aminated monoclinic HfO2(001), with 3.8 bridging NH2 and 3.8 bridging OH per nm², reaction MoO2Cl2 → MoO2Cl* + Cl*, 1.06 nm² cell by HSE06-D3(BJ)//r²SCAN+rVV10 (remark: not checked against measurements; the slab has a lower form) → reaction energy from the separated reactants to the adsorbed products -1.70 eV
a-SiO2 slab with 4.1 surface OH per nm², reaction Mo(MeCp)(CO)2(NO) → Mo(MeCp)(CO)(NO)* + CO (Mo(MeCp)(CO)2(NO) = dicarbonyl(methylcyclopentadienyl)(nitrosyl)molybdenum) at a full inhibitor layer of (dimethylamino)trimethylsilane (bound by SiMe3(NMe2) + H* → SiC3H9* + C2H7N; 2.8 per nm²), less one molecule per cell,, cell footprint 1.45 nm² by HSE06-D3(BJ)//r²SCAN+rVV10 (remark: not checked against measurements; one patch of a glass that a learned potential made; the slab has a lower form) → reaction energy from the separated reactants to the adsorbed products 0.88 eV, overall reaction energy, separated reactants to separated products 1.07 eV